Simulation summary

Task: estimate the r²SCAN result for Ni3Mn2O7 (Cmc21).
Answer: largest local magnetic moment (spin contribution) 3.180 μB